First-principles data

vdW-DF-cx gives wurtzite zinc monosulfide (-1% biaxial strain in the (10-10) plane) an energy relative to the unstrained structure of 1.724 meV per atom and a ⟨σ∥⟩ (tension positive) of -1.217 GPa.
HISS predicts that InAl3P2Sb2 (P3m1) has a theoretical bandgap energy of 1.31 eV.